Simulation summary

Q: What does PBEsol give for Mo2WO9 (space group Cmmm, no. 65)?
A: The bulk elastic modulus is 176 GPa.

Task: estimate the PBE result for InAlBAs3 (space group P3m1, no. 156).
Answer: bulk elastic modulus 67 GPa

Q: What does MACE-MPA-0 (machine-learned potential) give for Ge6Se7S5 (space group P1, no. 1) (remark: doubtful: it relaxed to a cell whose proportions differ from the given one's by over 8%)?
A: The bulk elastic modulus is 11 GPa.

Q: What does PBE give for InSb7 (space group Im-3m, no. 229)?
A: The bulk elastic modulus is 56 GPa.

Q: What does PBE give for CsKSnCl6 (space group F-43m, no. 216)?
A: The bulk elastic modulus is 10 GPa.

Task: estimate the MACE-MPA-0 (machine-learned potential) result for Ta2NbSb (space group Ama2).
Answer: bulk elastic modulus 241 GPa

Task: estimate the EAM (force field) result for Co2PtCu (space group Pmmm, no. 47).
Answer: bulk elastic modulus 176 GPa

Task: estimate the PBE result for L12 AgAu3 (space group Pm-3m, no. 221).
Answer: bulk elastic modulus 127 GPa

Q: What does SevenNet-0 (machine-learned potential) give for Au2CuSn3 (space group P-3m1, no. 164)?
A: The bulk elastic modulus is 73 GPa.

Q: What does SevenNet-l3i5 (machine-learned potential) give for Mg2FeNiF8 (space group Immm, no. 71)?
A: The bulk elastic modulus is 101 GPa.

Task: estimate the PET-OMat-S (machine-learned potential) result for LiCa3MgB3N6 (space group R-3m, no. 166).
Answer: bulk elastic modulus 90 GPa

Q: What does PBE give for Al2In4As5P (space group P1, no. 1)?
A: The bulk elastic modulus is 56 GPa.

Task: estimate the PBE result for LaSiGeTaO8 (space group I-4m2, no. 119).
Answer: bulk elastic modulus 159 GPa

Task: estimate the PBEsol result for ordered ZnS0.8Se0.2 (space group R3m, no. 160).
Answer: bulk elastic modulus 75 GPa

Q: What does SevenNet-l3i5 (machine-learned potential) give for ordered ZnSe0.5Te0.5 (space group P-4m2, no. 115)?
A: The bulk elastic modulus is 52 GPa.

Q: What does PET-OMAD-S (machine-learned potential) give for Zn4TeS2Se (space group Pm, no. 6)?
A: The bulk elastic modulus is 63 GPa.

Task: estimate the PET-OMat-S+D3(BJ) (machine-learned potential) result for Ga5Sb2P2As (space group P1).
Answer: bulk elastic modulus 63 GPa

Task: estimate the EAM (force field) result for CoPdPtNi (space group Pm, no. 6).
Answer: bulk elastic modulus 208 GPa

Task: estimate the SevenNet-0+D3(BJ) (machine-learned potential) result for ordered Sn0.5Ge0.5O2 (space group Pmmm, no. 47).
Answer: bulk elastic modulus 200 GPa

Task: estimate the PBEsol result for NbW3C4 (space group Pm-3m, no. 221).
Answer: bulk elastic modulus 375 GPa

Task: estimate the PET-OMAD-S (machine-learned potential) result for PbSnSSe (space group R3m, no. 160).
Answer: bulk elastic modulus 53 GPa

Q: What does MACE-MPA-0 (machine-learned potential) give for TiWCN (space group P3m1, no. 156)?
A: The bulk elastic modulus is 294 GPa.

Task: estimate the PET-OMAD-S (machine-learned potential) result for Ta2Nb2CN3 (space group Cmm2).
Answer: bulk elastic modulus 298 GPa

Task: estimate the PET-OMat-S (machine-learned potential) result for ordered PbS0.8Te0.2 (space group C2/m, no. 12).
Answer: bulk elastic modulus 46 GPa